First-principles data

formula  symmetry  theory  enthalpy of formation [eV per atom]
Sn₄Se₃S₃  P2/m  DFT-LDA  -0.4
Ag₃BiS₄  I4̄2m  r2SCAN+SOC  -0.1
Cs₄TeHI  I4mm  PET-MAD-S 1.6+D3(BJ) (machine-learned potential)  -1.2
HgZnSn₂Sb₄  I4̄  DFT-LDA  0.0